formula & space group & method & computed minimum vertical band gap [eV] \\
\hline
monoclinic GaAl$_2$AsSb$_2$ & Pm & HSE06@PBE & 1.048 \\